Formula & Symmetry & Functional & γ$_{surf}$ [J/m2] \\
\hline
Ag$_2$Pd$_5$Sb(116) surface & #139 & DFT-r2SCAN & 1.3 \\